{"compound": "Ti4Pd5Cu", "space_group": "P4/mmm", "method": "r²SCAN", "density of electronic states at εF [per eV per atom]": 0.58}
{"compound": "Ca7MnN6", "space_group": "#60", "method": "r²SCAN", "convex hull distance ΔE_hull [meV atom⁻¹]": 48, "atomization energy per atom [eV atom⁻¹]": 4.29, "D_calc [g/cm³]": 3.22}
{"compound": "Ba3PdTe2O9", "space_group": "#164", "method": "r²SCAN", "B/G": 2.09, "P-wave velocity VP [km s⁻¹]": 5.46, "shear wave velocity [km s⁻¹]": 2.95, "mean acoustic wave velocity [km s⁻¹]": 3.29, "θD [K]": 399, "minimum lattice thermal conductivity κ_min [W/mK]": 1.0}
{"compound": "YCrC2", "space_group": "#194", "method": "r²SCAN", "product of resistivity and electron mean free path along the least favourable axis [×10⁻¹⁶ Ω m²]": 30.4}
{"compound": "Ba3NiNb2O9", "space_group": "#164", "method": "r²SCAN+U shifted to the HSE06 gap", "long-wavelength limit of the optical refractive index n∞": 2.15, "high-frequency dielectric constant": 4.63, "n(589 nm)": 2.21, "birefringence in the long-wavelength limit": 0.020, "birefringence at 589 nm": 0.022, "reciprocal dispersive power": 28}
{"compound": "KBeSbSe3", "space_group": "#11", "method": "r²SCAN+rVV10", "Vzz at the K nucleus [×10²¹ V/m²]": -0.90, "η of the EFG at K": 0.25, "K quadrupolar coupling constant CQ (absolute value) [MHz]": 1.31, "highest K NQR frequency [MHz]": 0.662, "Vzz at the Be nucleus [×10²¹ V/m²]": -0.13, "η of the EFG at Be": 0.06}
{"compound": "Na2Ni2PtO6", "space_group": "C2/m", "method": "r²SCAN+U", "[101]-direction electron mass [m_0]": 1.8, "me* along b [m_0]": 2.3, "conduction-band effective mass at 4° from [10−1] [m_0]": 12}
{"compound": "Mg4Ag15Al", "space_group": "#123", "method": "r²SCAN", "intensity reflection coefficient at 450 nm [%]": 56, "intensity reflection coefficient at 550 nm [%]": 80, "intensity reflection coefficient at 633 nm [%]": 95, "intensity reflection coefficient at 650 nm [%]": 95}
{"compound": "Sr2TaNb4O9", "space_group": "#123", "method": "r²SCAN", "formation enthalpy [eV atom⁻¹]": -2.82}
{"compound": "VWPt2", "space_group": "Cmmm", "method": "r²SCAN", "product of resistivity and electron mean free path along the least favourable axis [×10⁻¹⁶ Ω m²]": 14.8}
{"compound": "Fe2P5O15", "space_group": "#7", "method": "r²SCAN+U", "calculated hydrostatic deformation potential of the lowest direct gap (dE/d ln V) [eV]": 0.81, "relative change in magnetic moment per unit volumetric strain, (dM/M)/(dV/V)": 0.03, "B [GPa]": 68.3}
{"compound": "Mn2RuGe", "space_group": "#216", "method": "r²SCAN", "N_3d(EF) of Mn in states/(eV·Mn atom)": 0.63, "N_4d(EF) of Ru in states/(eV·Ru atom)": 0.73, "N_4s(EF) of Ge in states/(eV·Ge atom)": 0.034, "N_4p(EF) of Ge in states/(eV·Ge atom)": 0.34}